First-principles data

Tl4La3YS8 in R-3m, #166 by HSE06 => calculated E_g 2.35 eV
YAu4Zn2Al in R-3m, #166 by r2SCAN => formation energy -0.50 eV atom⁻¹
MgAl5 in P1, #1 by r2SCAN => free-carrier plasma frequency 10.02 eV, v_F,rms 13.0 ×10⁵ m/s, λ × ρ_0 6.64 ×10⁻¹⁶ Ω m², lowest Drude plasma frequency 9.70 eV, largest principal value of ω_p 10.44 eV, ρλ along the most favorable axis 6.16 ×10⁻¹⁶ Ω m²
ZrTiF6 in R-3m, #166 by r2SCAN+U => m_e* 2.20 m_0
PdPtZn in Cm, #8 by r2SCAN => mean net atomic charge of Pd from Bader analysis -0.17 e, mean net atomic charge of Pt from Bader analysis -0.45 e, mean net atomic charge of Zn from Bader analysis 0.63 e
LaNi3Ga4 in P4/mmm, #123 by r2SCAN => interband imaginary permittivity ε″ at 3 eV 12, interband imaginary permittivity ε″ at 5 eV 6.3
ZnCoPuO6 in P-31c, #163 by r2SCAN+U => 5f orbital population per Pu atom (occupied states) 4.7, barycentre of the filled part of the Pu 5f band referenced to the valence band edge E_v -2.22 eV, 2p orbital population per O atom (occupied states) 4.6, barycentre of the filled part of the O 2p band referenced to the valence band edge E_v -3.02 eV
Sr2CaPt4Ga3 in P-4m2, #115 by r2SCAN => (ρλ)_max (worst transport axis) 25.1 ×10⁻¹⁶ Ω m²
Ce2P3N7 in C2/c by r2SCAN => electron effective mass along the b axis 12 m_0, electron effective mass along a 18 m_0, conduction-band effective mass normal to the (001) plane 45 m_0
Pd2Au in I4/mmm by r2SCAN => 4d orbital population per Pd atom (occupied states) 9.3, mean energy of the filled palladium 4d states measured from the Fermi level -2.18 eV, 5d orbital population per Au atom (occupied states) 9.7, mean energy of the filled gold 5d states measured from the Fermi level -3.97 eV
LaRhZn2 in Cmcm, #63 by r2SCAN (remark: metallic, and in good metals electrons carry most of the heat) => Pugh ratio (K/G) 3.75, longitudinal speed of sound 3.61 km s⁻¹, v_t 1.60 km s⁻¹, average sound speed v_avg 1.81 km s⁻¹, Debye temperature 199 K, theoretical minimum κ_L 0.52 W m-1 K-1
BiSb in Pmma, #51 by r2SCAN+rVV10 => 6s orbital population per Bi atom (occupied states) 1.9, mean energy of the filled bismuth 6s states measured from the Fermi level -11.05 eV, 6p orbital population per Bi atom (occupied states) 3.1, mean energy of the filled bismuth 6p states measured from the Fermi level -2.93 eV, 5s orbital population per Sb atom (occupied states) 1.8, mean energy of the filled antimony 5s states measured from the Fermi level -9.27 eV